First-principles data

CsGeBiBr6 (P312), (11-20) surface, 10.9 Å film
functional: HSE12s
calculated minimum direct band gap: 3.528 eV

FrScSe2 (P6_3/mmc, #194), (11-20)-oriented surface, film thickness 10.0 Å
functional: HSE
calculated minimum direct band gap: 2.384 eV

LuYO4, slab cut parallel to the (010) plane, film thickness ~7 Å, plane indexed on the ordered lattice, La replacing the outermost Lu atoms
functional: LDA
calculated minimum direct band gap: 2.797 eV

BaVAsO6 (P312, #149)
functional: SCAN
calculated minimum direct band gap: 1.807 eV